r²SCAN+U run on tetragonal Sr2MnTaO6 (space group I4/mmm, no. 139) finished: number of 3d electrons per manganese atom in filled states = 4.9, VBM-referenced center of mass of the occupied Mn 3d partial DOS = -4.26 eV, number of 5d electrons per tantalum atom in filled states = 2.4, VBM-referenced center of mass of the occupied Ta 5d partial DOS = -5.18 eV, number of 2p electrons per oxygen atom in filled states = 5.1, VBM-referenced center of mass of the occupied O 2p partial DOS = -3.68 eV